Within AFQMC, NaCl-type MgSe is found to have a cohesive energy per atom of 3.586 eV per atom. In experiments on MgSe (phase not stated), the cohesive energy is 662 kJ/mol (heats of formation).
monoclinic Ge5Si in P2_1 was studied in GAM, where its average electron effective mass equals 0.14 m₀.
SrVSbO6 in Cm was studied in PBEsol, where its average high-frequency dielectric constant equals 4.605 and its n∞ (orientational average) equals 2.146.
triclinic In5Ga3As4Sb4 in P1 was studied in r2SCAN+SOC, where its calculated occupied-unoccupied gap equals 0.031 eV.
The (010) face of orthorhombic TiW2AgAl5 in Fmm2 (13.5 Å slab) was studied in PBEsol, where its density of states within about 0.2 eV of the Fermi energy equals 0.703 states/eV per atom.
Ta_Sc in orthorhombic ScZr2In3 in Cmmm (site fraction 1/6) was studied in HSE06, where its density of states within about 0.4 eV of the Fermi energy equals 0.546 states/eV per atom.
Ta substituting for Zr in Mg2ScZrAu2Ag2 in P-4m2 (1 in 4) was studied in r2SCAN+rVV10, where its density of states within about 0.4 eV of the Fermi energy equals 0.493 states/eV per atom.
Br substituting for S (site 4 of 4) in ZrMoS4 in P-3m1 (1 in 32) was studied in LDA (remark: doubtful: it includes the strain energy of another functional's geometry), where its ΔE_sub equals 0.66 eV.